First-principles data

formula	symmetry	functional	r2SCAN band gap with spin-orbit coupling [eV]
LaTeCl	Pnma	r2SCAN + SOC	1.04
ScAuBaS3	P2_1/m	r2SCAN + SOC	0.21
In2Ra3O5Cl2	I4/mmm	r2SCAN + SOC	1.81
NaAgCa2Br6	R3	r2SCAN + SOC	3.86